* clean Mo(110) surface, C atom (bonded to 2 H and 2 C; one of 2 alike) of intact adsorbed Ru(EtCp)2, 0.89 nm⁻² coverage: r2SCAN ΔSCF on r2SCAN+rVV10 geometries (remark: not checked against measurements; partly dissociated, with a bond stretched by over 18%) core-level C 1s binding-energy shift (relative to C bonded to 2 H and 2 C in gaseous Ru(EtCp)2, after adding the adsorbate-free surface's work function) -0.30 eV, initial-state part of the C 1s shift (relative to C bonded to 2 H and 2 C in gaseous Ru(EtCp)2, after adding the adsorbate-free surface's work function) 1.52 eV, final-state (screening) part of the C 1s shift (relative to C bonded to 2 H and 2 C in gaseous Ru(EtCp)2, after adding the adsorbate-free surface's work function) -1.82 eV
* diamond cubic Si (Fd-3m), N on Si's site next to interstitial C, charge -1, atom: C with 4 Si at 1.94 to 2.00 Å, part of the defect: HSE06 ΔSCF on r2SCAN geometries (remark: such values missed their lab check; one k-point can split like atoms by about 0.3 eV) core-level C 1s binding-energy shift (relative to C on Si's site at charge 0) -0.82 eV
* amorphous SiO2 with a surface OH density of 4.1 nm⁻², C atom (in a molecule with no bond to the surface; bonded to 2 H, C and Ru; one of 2 alike) of intact adsorbed (2,4-dimethylpentadienyl)(ethylcyclopentadienyl)ruthenium, 0.69 nm⁻² coverage: HSE06 ΔSCF on r2SCAN+rVV10 geometries (remark: not checked against measurements; one small patch, and a learned potential made the glass; the surface is metastable, as it has a lower form) core-level C 1s binding-energy shift (relative to C bonded to 2 H, C and Ru in gaseous Ru(EtCp)(dmpd)) 0.21 eV
* amorphous Al2O3 with 7.2 OH per nm², C atom (in a molecule with no bond to the surface; bonded to H, C and S; one of 2 alike) of intact adsorbed thiophene, coverage 0.90 per nm²: HSE06 ΔSCF on r2SCAN+rVV10 geometries (remark: not checked against measurements; one small patch, and a learned potential made the glass; the surface is metastable, as it has a lower form; a bond of the surface opens) core-level C 1s binding-energy shift (relative to C bonded to H, C and S in gaseous thiophene) -0.83 eV